Calculated properties

- Pb2SnTiO6 (P4/mmm): revTPSS computed E$_g$ 1.87 eV
- MoSe$_8$Ta$_2$W (P3m1, trigonal): LAK computed E$_g$ 0.00 eV
- BiCuF$_4$ (R$\bar{3}$m, rhombohedral): PBEsol+U computed E$_g$ 2.70 eV
- AsGa$_2$N (P$\bar{4}$m2, tetragonal), cell parameters taken from Ga$_2$NP: GGA-PBEsol computed E$_g$ 0.00 eV
- HfS$_2$Se$_2$Sn, two-dimensional (2D) nanosheet, uniaxial strain ε$_{yy}$ = -1%, y in-plane and ⊥ shortest lattice vector: HSE computed E$_g$ 0.55 eV
- Be$_4$La$_2$O$_{10}$ScY (P1, triclinic), ε = -3% along [001], all other strain components zero: TPSS computed E$_g$ 4.44 eV
- wurtzite SiGe (P63mc): GW (G0W0@PBE) computed E$_g$ 0.89 eV [observed: Si0.5Ge0.5 (alloy, amorphous): optical gap 1.43 eV (film, hydrogenated a-Si,Ge:H, about 50 at.% Ge, magnetron sputtered, Tauc plot)]
- O$_4$TiV (I$\bar{4}$m2, tetragonal), -1.2% [001] uniaxial strain: GGA-PBE computed E$_g$ 0.00 eV
- CdS$_2$Zn (P$\bar{6}$m2, hexagonal): HSE computed E$_g$ 0.53 eV
- C$_7$Si$_6$Sn (R3m, rhombohedral), -1.2% [0001] uniaxial strain: GFN1-xTB (tight binding) computed E$_g$ 2.04 eV
- Bi$_2$GeTe$_4$, two-dimensional (2D) nanosheet, isotropic in-plane strain of +2%: HSE06@PBE computed E$_g$ 1.21 eV
- GeO$_4$Sn (Cmmm, orthorhombic), +1.8% [001]/[010] shear strain: GW (G0W0@PBE) computed E$_g$ 2.64 eV